ordered MgTe0.25Se0.5S0.25 (P-4m2), substitutional Si impurity at the Te site / the study of a defect (r2SCAN+rVV10, along one configuration coordinate) / full width at half height of the defect luminescence band at room temperature 0.63 eV / HR factor of the defect 68.9
Ag2CdSnSeS3 (Cm), substitutional Fe impurity at the Cd site / the study of a defect (r2SCAN+rVV10, along one configuration coordinate) / full width at half height of the defect luminescence band at room temperature 0.19 eV
BeZnSi2As4 (I-4), substitutional Au impurity at the Be site / the study of a defect (r2SCAN, along one configuration coordinate) / full width at half height of the defect luminescence band at room temperature 0.16 eV
8-manganese tetraphosphide, substitutional Fe impurity at the Mn site / the study of a defect (r2SCAN, along one configuration coordinate) / full width at half height of the defect luminescence band at room temperature 0.34 eV / HR factor of the defect 12.0
AgMg2InTe4 (I-42m), substitutional Si impurity at the Te site / the study of a defect (r2SCAN+rVV10, along one configuration coordinate) / full width at half height of the defect luminescence band at room temperature 0.27 eV / HR factor of the defect 12.1
olivine dimagnesium silicate, substitutional B impurity at the Si site / the study of a defect (r2SCAN, along one configuration coordinate) / full width at half height of the defect luminescence band at room temperature 0.89 eV / HR factor of the defect 18.8
NiAs-type magnesium telluride, substitutional Tl impurity at the Mg site / the study of a defect (r2SCAN+rVV10, along one configuration coordinate) / full width at half height of the defect luminescence band at room temperature 0.28 eV / HR factor of the defect 13.0
β-vanadia (P2_1/m), substitutional Ti impurity at the vanadium site / the study of a defect (r2SCAN+rVV10, along one configuration coordinate) / full width at half height of the defect luminescence band at room temperature 0.58 eV / HR factor of the defect 11.5
MgBeSn2P4 (I-4), substitutional Ag impurity at the Be site / the study of a defect (r2SCAN, along one configuration coordinate) / full width at half height of the defect luminescence band at room temperature 0.18 eV
ZnIn2SnP4 (I-42m), B on P's site / the study of a defect (r2SCAN, along one configuration coordinate) / full width at half height of the defect luminescence band at room temperature 0.25 eV / HR factor of the defect 6.1
α-quartz silicon(IV) oxide (P3_221), substitutional Fe impurity at the Si site / the study of a defect (r2SCAN, along one configuration coordinate) / full width at half height of the defect luminescence band at room temperature 0.86 eV / HR factor of the defect 12.0
C6H12O (Pc), Be on C's site / the study of a defect (r2SCAN+rVV10, along one configuration coordinate) / full width at half height of the defect luminescence band at room temperature 0.80 eV / HR factor of the defect 11.9
Ge3N4 (P31c), In on Ge's site / the study of a defect (r2SCAN, along one configuration coordinate) / full width at half height of the defect luminescence band at room temperature 0.54 eV / HR factor of the defect 12.5
rhombohedral C60 polymer (C) (R-3m), Sn on C's site / the study of a defect (r2SCAN+rVV10, along one configuration coordinate) / full width at half height of the defect luminescence band at room temperature 0.24 eV / HR factor of the defect 1.9
AgGaTeS (Cc), substitutional Co impurity at the Ga site / the study of a defect (r2SCAN+rVV10, along one configuration coordinate) / full width at half height of the defect luminescence band at room temperature 0.19 eV
Al2CS (I-42d), Zn on Al's site / the study of a defect (r2SCAN, along one configuration coordinate) / full width at half height of the defect luminescence band at room temperature 0.37 eV / HR factor of the defect 6.7